[HSE06] monoclinic As2 Ca1 Li4 (space group C2/m), on the lattice of CaLi4P2: electron band mass = 0.38 m_0
[r2SCAN+D3(BJ)-ATM] TaS2 (space group Fmm2), on the lattice of TaSe2: density of states within about 0.2 eV of the Fermi energy = 0.876 states/eV per atom, average Fermi velocity = 2.229 10⁵ m/s
[SCAN+rVV10] rhombohedral Bi1 Ga1 In4 P4 (space group R3m), -2% biaxial strain in the (0001) plane: computed band-gap energy = 0.00 eV
[PBEsol+DMFT] monoclinic S5 Te3 V2 W2 (space group Pm): maximum dynamically screened moment of a d shell in the paramagnetic state = 0.446 μB, largest equal-time local magnetic moment of any d shell = 1.885 μB, quasi-particle mass in units of the bare band mass = 1.250